Computed values

B<sub>2</sub>O<sub>3</sub>-I, starting from the P3121 structure | r2SCAN | theoretical smallest valence-to-conduction band gap at the same k-point: 7.605 eV
YAg2Ga2 [I4/mmm] | HSE06 | ΔH<sub>f</sub>: -0.29 eV/atom
Ti<sub>2</sub>CrRu [Fm-3m] | SevenNet-l3i5 (machine-learned potential) | longitudinal wave velocity of the polycrystalline aggregate: 5.885 km s⁻¹ | shear sound speed (polycrystalline): 2.446 km s⁻¹ | elastic Debye temperature θ<sub>D</sub>: 338.0 K
Zr<sub>2</sub>SiC [P6<sub>3</sub>/mmc], with the lattice vectors of Zr<sub>2</sub>GaC | r2SCAN | electronic density of states near the Fermi level (within about 0.2 eV): 0.350 states/eV per atom
Hf3Co6B3Si2Ge [Fmm2] | r2SCAN | lattice constant a: 5.079 angstrom | b: 15.24 angstrom | c-axis lattice parameter: 9.040 angstrom | theoretical density: 9.968 g/cm3 | mean distance to the closest neighbouring atom: 2.207 angstrom | distance from hafnium to the closest atom in its first coordination shell: 2.693 angstrom
TaPtSe<sub>4</sub> [P-3m1] | HSE06+D3(BJ) | theoretical band gap E<sub>g</sub>: 0.00 eV
RhCu<sub>2</sub>Al<sub>4</sub> [Cmmm] | r2SCAN | elastic Debye temperature θ<sub>D</sub>: 545.9 K
RbLaSe<sub>2</sub> [R-3m] | MS2 | theoretical smallest valence-to-conduction band gap at the same k-point: 2.835 eV
LaAlSiO [P63mc], at 2.5 GPa | PBEsol | hole effective mass m<sub>h</sub>* harmonically averaged over directions: 0.768 m_0
Cr3MnSe8 [R-3m], -3% biaxial strain in the (0001) plane | r2SCAN-L | electronic density of states near the Fermi level (within about 0.4 eV): 0.492 states/eV per atom | spin polarisation of the electronic states near the Fermi level: 66.54 % | maximum site-projected spin moment: 3.018 μB
C4Br4S3 [P-1], +1.5% biaxial strain in the (010) plane | r2SCAN+D3(BJ)-ATM | CBM effective mass: 1.60 m_0
NbMoCo<sub>6</sub> [P4/mmm] | MACE-MPA-0 (machine-learned potential) | G<sub>Hill</sub>: 100.5 GPa | VRH Young's modulus: 259.1 GPa | elastic constant C<sub>11</sub>: 303.4 GPa | elastic constant C<sub>12</sub>: 168.7 GPa | elastic constant C<sub>13</sub>: 155.9 GPa | elastic constant C<sub>33</sub>: 285.3 GPa